| crystal | symmetry | method | max. long-lived d moment (PM state) [μ_B] | largest equal-time local magnetic moment of any d shell [μ_B] | ratio of the quasiparticle effective mass to the band mass |
|---|---|---|---|---|---|
| Rh2CaO6 | P-31m | PBEsol+DMFT | 0.435 | 1.539 | 1.305 |
| Pd3Pt | R-3m | PBEsol+DMFT | 0.106 | 0.735 | 1.145 |
| AgNi3 | Pm-3m | PBEsol+DMFT | 0.409 | 1.020 | 2.853 |
| Ni2Sc2Si | Immm | PBEsol+DMFT | 0.026 | 0.990 | 1.065 |